DFT results

According to PBE, lithium niobate-type TiFeO3 (remark: not the ground state; doubtful) has a density of states within about 0.2 eV of the Fermi level of 0.438 states/eV per atom and a spin polarisation near the Fermi level of -100 %.

At the PBEsol level, trigonal titanium niobium aluminum carbide TiNbAlC [P-3m1] shows a density of states within about 0.2 eV of the Fermi level of 0.308 states/eV per atom.

According to PBE, D022 vanadium trialuminide (remark: doubtful) has a density of states within about 0.2 eV of the Fermi level of 0.206 states/eV per atom.

At the PBEsol level, cubic manganese rhodium nitride Mn3RhN [Pm-3m] shows a density of states within about 0.2 eV of the Fermi level of 1.224 states/eV per atom.

At the PBE level, tetragonal zinc copper sulfide ZnCu3S4 [P4mm] shows a density of states within about 0.2 eV of the Fermi level of 0.367 states/eV per atom.

According to LDA, tetragonal Ti3Hf2C2N3 [I4/mmm] (+2.4% biaxial strain in (001), no Poisson relaxation) has a density of states within about 0.2 eV of the Fermi level of 0.360 states/eV per atom, an energy relative to the unstrained cell of 24.55 meV/atom and a mean in-plane stress, positive in tension of 14.71 GPa.

According to PBEsol, trigonal calcium aluminum silicide CaAl2Si2 [P-3m1] has a density of states within about 0.2 eV of the Fermi level of 0.144 states/eV per atom.

According to LDA, alpha-nickel sulphide [P63/mmc] ((0001) in-plane biaxial strain of +2%) has a density of states within about 0.2 eV of the Fermi level of 0.630 states/eV per atom, a mean Fermi velocity of 3.738 10⁵ m/s and an energy relative to the unstrained cell of 8.137 meV/atom.